formula, symmetry, case, functional, result
cadmium mercury zinc selenide Cd4HgZn3Se8, Cm, "neutral Cd-on-Zn antisite (site 1 of 3), relative to the pure elements, supercell of 32 atoms", DFT-PBEsol, defect formation energy 0.19 eV
Sc4RhPd2Ga intermetallic, R-3m, -, hybrid DFT (HSE06), N(E) within ~0.4 eV of E_F 0.422 states/eV per atom